Computed values

Within r²SCAN, the (100) face of YHOSe (P2$_{1}$/m, #11) (20.6 Å thick layer) is found to have a VBM depth below vacuum of 5.42 eV.

A neutral F vacancy defect ($\mathrm{Vac_{F}}$) in ZnNbF$_{6}$ (P312, #149) (supercell of 24 atoms) was studied in HSE06 (remark: doubtful: the run may have ended in a false, metastable or unconverged electronic or spin state), where its DOS within ~0.4 eV of E$_{F}$ equals 0.362 states/eV per atom.

Within HSE06, AgCd$_{2}$AlS$_{4}$ (Ama2, #40) is found to have a cell length a of 7.931 Å, a b-axis lattice constant of 8.020 Å, a unit-cell edge length c of 11.84 Å, a theoretical density of 4.304 g/cm^3, an average nearest-neighbor distance ⟨d$_{NN}$⟩ of 2.377 Å and an average distance from Cd to its 4 nearest neighbors of 2.534 Å.

Within PBEsol, a neutral H interstitial in zinc-blende BePo (F-43m) (32-atom cell, Be-rich) is found to have a formation energy E$_{f}$ of 2.15 eV.

Within PBEsol, a neutral Sc vacancy defect ($\mathrm{Vac_{Sc}}$) (site 3 of 3) in YSc$_{3}$C$_{2}$S$_{2}$ (P3m1, #156) (supercell of 32 atoms) is found to have a DOS within ~0.4 eV of E$_{F}$ of 0.353 states/eV per atom.

Within HISS+SOC, the (010) face of SrLaAuSTe$_{2}$ (Cmcm, #63) (7.2 Å thick layer) (remark: doubtful: it includes the strain energy of another functional's geometry) is found to have a specific surface energy of 0.48 J/m2.

A neutral Ir vacancy defect ($\mathrm{Vac_{Ir}}$) (14-fold site) in Ir$_{3}$RhIn$_{4}$ (I4/mmm, #139) (supercell of 32 atoms) was studied in MS-PBEl, where its DOS within ~0.4 eV of E$_{F}$ equals 0.470 states/eV per atom.

Within r2SCAN+rVV10, a H dopant on an O site ($\mathrm{H_{O}}$) (site 2 of 2) in ScInO$_{3}$ (R3, #146) (substituted fraction x = 1/24) is found to have a net spin magnetisation per cell of 1 μ_B and a largest local spin magnetic moment μ$_{spin}$ of 0.167 μ_B.

The (11-20) surface of Nb4C2SiGe (P-6m2) (8.0 Å film) was studied in PBEsol, where its electron work function equals 4.03 eV.

Within PBEsol, CoPdNi$_{4}$ (P4mm, #99) is found to have a bulk modulus B of 224 GPa.

A Ra dopant on a Cs site ($\mathrm{Ra_{Cs}}$) (10-fold site) in Cs$_{3}$MnI$_{5}$ (I4/mcm, #140) (substituted fraction x = 1/12) was studied in AM05, where its net spin magnetisation per cell equals 19 μ_B and its largest local spin magnetic moment μ$_{spin}$ equals 4.134 μ_B.

A Mn dopant on a Cu site ($\mathrm{Mn_{Cu}}$) (site 1 of 4) in PdAu$_{2}$Cu$_{4}$Sn$_{5}$ (P3m1, #156) (substituted fraction x = 1/12) was studied in r²SCAN (remark: doubtful), where its substitution energy equals -0.03 eV.

Within PBEsol+DMFT, C substituting for B in YNi3AuB (P-31m) (1 in 6) is found to have a largest lasting magnetic moment of any d shell in the paramagnetic regime of 0.058 μ_B and a largest instantaneous d-electron local moment of 1.030 μ_B.

A Na dopant on a Ge site ($\mathrm{Na_{Ge}}$) in Hf$_{3}$Ge$_{2}$ (P4/mbm, #127) (substituted fraction x = 1/12) was studied in HSEsol, where its DOS within ~0.4 eV of E$_{F}$ equals 0.527 states/eV per atom.

VAu (P2$_{1}$/m, #11) was studied in PBEsol, where its mean atomic volume equals 15.1 Å^3/atom.

Within LDA, the (111) face of CaTl$_{3}$ (Pm$\bar{3}$m, #221) (22.0 Å thick layer) (remark: doubtful: it includes the strain energy of another functional's geometry) is found to have a specific surface energy of 0.55 J/m2.

Ni2Mo3O8 (P63mc) was studied in r²SCAN, where its calculated energy gap between occupied and unoccupied states equals 1.210 eV.

The (100) face of Ta$_{6}$CrRu (I4/mmm, #139) (6.7 Å thick layer) was studied in r²SCAN, where its DOS within ~0.2 eV of E$_{F}$ equals 1.190 states/eV per atom.

Zn$_{4}$Sb$_{3}$PI$_{4}$ (Cm, #8) was studied in rev-vdW-DF2, where its average distance from Sb to its 4 nearest neighbors equals 2.702 Å and its average distance from P to its 4 nearest neighbors equals 2.485 Å.

A neutral P vacancy (site 2 of 4) in Ga6P4AsSb (Pm) (24-atom cell, from the pure elements) was studied in PET-MAD-S 1.6+D3(BJ) (machine-learned potential), where its formation energy E$_{f}$ equals 3.49 eV.

Zn2PAs3 (Cmc21) was studied in PET-OMAD-S (machine-learned potential), where its E$_{f}$ equals -0.05 eV/atom.

Nb6Si3S3TeSe2 (P31m) was studied in HSEsol, where its calculated bandgap equals 0.00 eV.

Within PBEsol, a Lu dopant on a Sc site ($\mathrm{Lu_{Sc}}$) in ScPd$_{5}$Al$_{4}$ (P4/mmm, #123) (substituted fraction x = 1/4) is found to have a substitution energy of 0.17 eV.

Within EAM (force field), ZrPtCuAl (F$\bar{4}$3m, #216) is found to have a frequency of the lowest Γ-point optical mode (negative values denote imaginary frequencies) of 121.7 cm⁻¹.

Ge$_{2}$Sb$_{2}$Se$_{5}$ (P$\bar{3}$m1, #164) was studied in HSE06@PBE, where its calculated min. direct gap equals 0.454 eV.

Within HSE06, Y2O3 (C2/m) is found to have a calculated bandgap of 5.75 eV. In experiments on Y2O3 (Ia-3), the band gap is 5.6 eV (approximate).

The (110) face of MoNiB$_{2}$ (P2$_{1}$/m, #11) (11.6 Å thick layer) was studied in LDA, where its calculated bandgap equals 0.00 eV.

Within r2SCAN+rVV10, a neutral O vacancy defect ($\mathrm{Vac_{O}}$) (4-fold site) in Cu$_{2}$MoO$_{5}$ (C2/m, #12) (supercell of 32 atoms) is found to have a calculated largest eigenvalue gap in the neighborhood of the Fermi level of 0.614 eV and a calculated energy gap between occupied and unoccupied states of 0.151 eV.

Within PET-OMat-S (machine-learned potential), Ni$_{3}$Pd$_{3}$AgBi (Amm2, #38) is found to have an E$_{f}$ of 0.04 eV/atom.

Fe$_{8}$Ir (I4/mmm, #139) was studied in PBEsol, where its mean atomic volume equals 11.5 Å^3/atom.

The (10$\bar{1}$0) face of CdSn$_{3}$Se$_{4}$ (R$\bar{3}$m, #166) (4.8 Å thick layer) was studied in HSE06 (remark: doubtful: the cells may differ in a second way, such as a distortion that only some of them made, so their differences needn't come from the stated change), where its VBM depth below vacuum equals 4.61 eV.

Co$_{2}$AgCu (I4/mmm, #139) was studied in r²SCAN, where its cell length a equals 3.575 Å, its unit-cell edge length c equals 8.017 Å, its theoretical density equals 9.375 g/cm^3, its average nearest-neighbor distance ⟨d$_{NN}$⟩ equals 2.528 Å and its minimum distance between any two atoms equals 2.528 Å.